Simulation summary

| Formula | Case | Functional | Remark | Result |
|---|---|---|---|---|
| elementary step HCOOH* → HCOO* + H* on the Rh(111) surface precovered by 2.5 Me-amd nm⁻² | 1.57 nm² cell, Me-amd: N,N'-dimethylacetamidinate | r2SCAN+rVV10//rev-vdW-DF2 | not checked against measurements; the slab's lower magnetic state isn't used | ΔE$_r$ (each adsorbed species calculated separately) -0.84 eV |
| SiH_ads → H_ads + Si_ads on the (100) surface of iridium | - | r2SCAN+rVV10//rev-vdW-DF2 | not checked against measurements | ΔE$_r$ (each adsorbed species calculated separately) -0.15 eV |
| H-transfer step from adsorbed AlHCl2 to the Co(0001) surface, AlHCl2* → AlCl2* + H* | - | rev-vdW-DF2 | this method puts whole depositions too far uphill; a bond is so stretched that an adsorbate may be little more than its pieces | ΔE$_r$ (each adsorbed species calculated separately) -0.56 eV |
| the reaction CO* → C* + O* on Al/Co-terminated CoAl(110) precovered with 6.6 O per nm² | 0.91 nm² cell | optB88-vdW//rev-vdW-DF2 | not checked against measurements; the program warned about an electronic state | ΔE$_r$ (each adsorbed species calculated separately) -0.04 eV |
| the reaction Hf(NH3)Cl* → Hf(NH3)* + Cl* on Hf/N-terminated HfN(100) | - | r2SCAN+rVV10//rev-vdW-DF2 | this method puts whole depositions too far uphill | ΔE$_r$ (each adsorbed species calculated separately) 0.55 eV |
| the reaction SiCl2F2* → SiClF2* + Cl* on Si-terminated HfSi(210) (axes b < c < a) | - | r2SCAN+rVV10//rev-vdW-DF2 | not checked against measurements | ΔE$_r$ (each adsorbed species calculated separately) -1.69 eV |
| bare β-Mo2N(001) | etch step *NH2 + *NH → *N + NH3(g) (NH3 forming from NH2 and a neighbouring NH; once the site has reacted with 3 HCl), 1.44 nm² cell | r2SCAN+rVV10 | not checked against measurements; r2SCAN+rVV10's magnetism here may be an artefact; the initial surface may have a lower form; the surface is metastable, as it has a lower form | net reaction energy after product desorption 1.73 eV |
| reaction Ru(EtCp)(dmpd)* + O* → Ru(dmpd)* + cyclo[C(CH2CH3)CHCH(O)CHCH]* on Ru(10-11) | dmpd: 2,4-dimethylpentadienyl | RPBE//rev-vdW-DF2 | this method puts whole depositions too far uphill | ΔE$_r$ (each adsorbed species calculated separately) -1.32 eV |
| a-MgSiO$_3$ | reaction Mg-O + HCl → Mg-Cl + H-O of one molecule with one Mg-O bond, single typical site, bond length 2.1 Å, first shell of target Mg: 5 O, of leaving O: 1 Si and 3 Mg, angles to the bond at O: 89°, 94°, 141° | PBE0-D3(BJ) on r2SCAN+rVV10 geometries | the same calculation in r2SCAN+rVV10 missed its lab check on reaction energies; a learned potential made the glass; other bonds change too; the search is unsure in glasses with a metal; the molecule falls apart with no barrier; includes a settling of the glass itself | ΔE$_r$ with respect to the isolated gas molecule and the empty glass host (exothermic if < 0) -0.23 eV |
| SiH$_3$Cl* → SiH$_2$Cl* + H* on Si-terminated C54-TiSi$_2$(111) with preadsorbed C$_6$H$_6$ at 1.7 nm⁻² | A = 1.82 nm² | optB88-vdW//rev-vdW-DF2 | not checked against measurements; a pose with a barely broken bond is lower; an adsorbed state may be short-lived | ΔE$_r$ (each adsorbed species calculated separately) -0.52 eV |
| a-La$_2$Si$_2$O$_7$ | reaction Si-O + H2 → Si-H + H-O of one molecule with one Si-O bond, single typical site, bond length 1.61 Å, target Si coordination: 4 O, leaving O coordination: 1 Si and 2 La, angles to the bond at O: 100°, 143° | rev-vdW-DF2 on r2SCAN+rVV10 geometries | the same calculation in r2SCAN+rVV10 missed its lab check on reaction energies; a learned potential made the glass; other bonds change too; the search is unsure in glasses with a metal; the attacked bond doesn't fully break | ΔE$_r$ with respect to the isolated gas molecule and the empty glass host (exothermic if < 0) 1.01 eV |
| reaction Cu(Cp)* → Cu(cyclo[CCHCHCHCH])* + H* on Al/Cu-terminated η2-CuAl(001) (axes b < c < a) | - | rev-vdW-DF2 | this method puts whole depositions too far uphill | ΔE$_r$ (each adsorbed species calculated separately) 0.15 eV |
| elementary step Al(CH$_3$CH(CH$_2$)CH$_3$)2(EtCp)(ads) → Al(CH$_3$CH(CH$_2$)CH$_3$)2(ads) + EtCp(ads) on NiAl(100) (Al termination) | - | optB88-vdW//rev-vdW-DF2 | this method puts whole depositions too far uphill; a bond is so stretched that an adsorbate may be little more than its pieces; an adsorbate's ring lies on the surface, and has nearly left its metal | ΔE$_r$ (each adsorbed species calculated separately) -0.80 eV |
| reaction Al(CH$_3$CH(CH$_2$)CH$_3$)2Br* → Al(CH$_3$CH(CH$_2$)CH$_3$)2* + Br* on Al-terminated D023-ZrAl$_3$(110) | - | RPBE//rev-vdW-DF2 | this method puts whole depositions too far uphill | ΔE$_r$ (each adsorbed species calculated separately) -0.28 eV |
| hydroxylated α-Al2O3(0001), with 15.3 bridging OH per nm² | reaction O-H* + O-Ta(OH)4* → (O)2Ta(OH)3* + H2O (condensation; following O-H* + TaCl5 → O-TaCl4* + HCl and then O-TaCl4* + H2O → O-TaCl3(OH)* + HCl and then O-TaCl3(OH)* + H2O → O-TaCl2(OH)2* + HCl and then O-TaCl2(OH)2* + H2O → O-TaCl(OH)3* + HCl and then O-TaCl(OH)3* + H2O → O-Ta(OH)4* + HCl; the grafted Ta is bonded to one O and two OH of the surface), 1.37 nm² cell | rev-vdW-DF2//r2SCAN+rVV10 | not checked against measurements | ΔE$_{rxn}$ (to separated products) 0.69 eV; reaction energy to separated products at the most favourable site found 0.36 eV; energy of reaction to the adsorbed products, without desorption 0.40 eV; ΔE for desorption of the volatile product 0.29 eV |
| β-Si$_3$N$_4$(0001) with NH$_2$ at 6.0 × 10¹⁴ cm⁻² and NH at 6.0 × 10¹⁴ cm⁻² | reaction N-SiHCl2* + N → N-SiCl2* + NH (hydrogen abstraction by a radical; following N-H* + SiHCl3 → N-SiHCl2* + HCl; the grafted Si is bonded to one NH of the surface), simulation cell of area 1.50 nm² | rev-vdW-DF2//r2SCAN+rVV10 | not checked against measurements | reaction energy with reactants and products at infinite separation 0.17 eV; E(adsorbed products before desorption) − E(separated reactants) -0.05 eV; ΔE for desorption of the volatile product 0.22 eV |
| a-AlN | reaction Al-N + CH3OH → Al-OCH3 + H-N of one molecule with one Al-N bond, min. found across such bonds | PBE0-D3(BJ) on r2SCAN+rVV10 geometries | the same calculation in r2SCAN+rVV10 missed its lab check on reaction energies; a learned potential made the glass; the search is unsure in glasses with a metal | ΔE$_r$ with respect to the isolated gas molecule and the empty glass host (exothermic if < 0) 0.68 eV |
| hydroxylated (001) surface of anatase TiO$_2$, bearing 4.7 terminal OH groups per square nanometre | reaction O-Ti(NMe2)3* → O-Ti(NMe2)(NMeCH2)* + HNMe2 (hydrogen transfer between ligands; following O-H* + Ti(NMe2)4 → O-Ti(NMe2)3* + HNMe2; the grafted Ti is bonded to one O of the surface), surface supercell of 1.28 nm² | r2SCAN+rVV10 | not checked against measurements; the starting surface has a lower form | energy of reaction to the separated products 2.51 eV; ΔE$_{rxn}$ (separated products, best site found) 1.67 eV; ΔE(ads. products), pre-desorption reaction energy 1.01 eV; energy cost of desorbing the gaseous product from the surface 1.50 eV |
| pristine Al(111) surface | reaction Si2H6 → SiH3* + SiH3* (dissociative adsorption), surface supercell of 1.10 nm² | rev-vdW-DF2//r2SCAN+rVV10 | not checked against measurements; other bonds change too | energy of reaction, from isolated reactants to product -0.18 eV |
| elementary step CH$_3$NHCH$_2$CH$_2$N(CH$_3$)CH$_3$* + * → CH$_3$N(CH$_3$)CH$_2$CH$_2$NCH$_3$* + H* on Ni$_2$Al$_3$(10$\bar{1}$1) with Al termination | - | r2SCAN+rVV10//rev-vdW-DF2 | not checked against measurements | ΔE$_r$ (each adsorbed species calculated separately) -0.83 eV |
| α-cristobalite SiO2(101) with 4.9 single silanols per nm² | etch step (*NH)Si(CH3)3 + HCl(g) → *NH2 + SiCl(CH3)3(g) (HCl breaking the last Si-N back bond), 1.63 nm² cell | HSE06-D3(BJ)//r2SCAN+rVV10 with a ωB97M-V cluster correction | not checked against measurements | ΔE$_{rxn}$ with reactants and products at infinite separation -0.22 eV; ΔE$_{rxn}$ from isolated reactants to adsorbed products (before desorption) -0.71 eV; energy required to desorb the volatile reaction product 0.49 eV |
| a-BN with sp² hybridization | reaction B-N + HCl → B-Cl + H-N of one molecule with one B-N bond, typical-bond average, N = 3 | rev-vdW-DF2 on r2SCAN+rVV10 geometries | the same calculation in r2SCAN+rVV10 missed its lab check on reaction energies; the glass is a bond-switching model; many such bonds gave no path | ΔE$_r$ with respect to the isolated gas molecule and the empty glass host (exothermic if < 0) 0.39 eV |
| hydroxylated (0001) surface of wurtzite-type ZnO, bearing 5.6 bridging OH groups per square nanometre | reaction O-ZnEt* + H2O2 → O-Zn(OEt)* + H2O (oxidant's insertion; following O-H* + ZnEt2 → O-ZnEt* + C2H6; the grafted Zn is bonded to one O and one OH of the surface), surface supercell of 1.08 nm² | rev-vdW-DF2//r2SCAN+rVV10 | not checked against measurements; other bonds change too; the polar slab has an unscreened field | energy of the separated products relative to the separated reactants -3.58 eV; energy of reaction from isolated reactants to adsorbed products, before any product desorbs -4.76 eV; energy cost of desorbing the gaseous product from the surface 1.18 eV |
| Ni(111) with 1.2 Br/nm² on the terrace | etch step *NiBr + *Br → NiBr2(g) (the Ni is an adatom, and takes Br from the terrace), cell area 0.83 nm² | rev-vdW-DF2//r2SCAN+rVV10 | not checked against measurements | reaction energy with the adsorbed products as the final state -0.15 eV |
| surface reaction RuCl2(CO)3* + H* ⟶ RuCl(CO)3* + HCl* on the Al/Ru-terminated RuAl(110) slab | - | rev-vdW-DF2 | this method puts whole depositions too far uphill | ΔE$_r$ (each adsorbed species calculated separately) 0.89 eV |
| the reaction SiH3* → SiH2* + H* on Pt(111) | - | rev-vdW-DF2 | not checked against measurements | ΔE$_r$ (each adsorbed species calculated separately) -1.05 eV |
| borosilicate glass (Si$_{30}$B$_8$O$_{72}$ model, Si:B = 15:4) | reaction B-O + H2 → B-H + H-O of one molecule with one B-O bond, at one B–O–B linkage of 130°, 1.38 Å breaking bond selected for a low-energy final state, target B bonded to 3 O, leaving O to 2 B | r2SCAN+rVV10 | this method missed its lab check on reaction energies; the glass is a bond-switching model | ΔE$_r$ with respect to the isolated gas molecule and the empty glass host (exothermic if < 0) 0.36 eV |
| cyclo[CCHCHCHCHCH]* → cyclo[CCCHCHCHCH]* + H* on Si/Ti-terminated Ti$_5$Si$_3$(0001) | - | RPBE//rev-vdW-DF2 | not checked against measurements; the program warned about an electronic state | ΔE$_r$ (each adsorbed species calculated separately) -1.70 eV |
| SiH$_3$CH$_3$(ads) → CH$_3$(ads) + SiH$_3$(ads) on Mo$_3$Si(110) (Si termination, F precoverage 17.7 nm⁻²) | A = 1.35 nm² | rev-vdW-DF2 | not checked against measurements; the surface itself rearranges; the layer rearranges into a higher form than its reference, and a lower one may exist | ΔE$_r$ (each adsorbed species calculated separately) 2.98 eV |
| reaction Co(iPr-amd)2* → Co(iPr-amd)* + iPr-amd* on Co/Si-terminated CoSi2(110) | iPr-amd: N,N'-diisopropylacetamidinate | r2SCAN+rVV10//rev-vdW-DF2 | this method puts whole depositions too far uphill; may be bound too weakly, as this method favours another spin | ΔE$_r$ (each adsorbed species calculated separately) -3.31 eV |
| the reaction Ta(CH3O)3(NH2)* → Ta(CH3O)2(NH2)* + CH3O* on N-terminated ε-TaN(10-11) | - | rev-vdW-DF2 | this method puts whole depositions too far uphill | ΔE$_r$ (each adsorbed species calculated separately) -0.28 eV |
| Si(100)-(2×1) passivated with one I per dimer atom (two per dimer) | etch step F(g) → F (on its neighbour Si), with none of the surface's bonds parted (the first reaction of F• near the Si-Si dimer bond of (*Si)2(*SiI)SiI), cell area 1.18 nm² | r2SCAN+rVV10 | not checked against measurements; includes the strain of a crowded layer; its electronic state is in doubt | reaction energy referenced to the separated reactants -2.95 eV |